Formula, Symmetry, Case, Theory, Substitutional energy [eV]
Au2Sb, P6_3/mmc, "Sb-site Sn (Sn_Sb), site fraction 1/8", HSE06, -0.32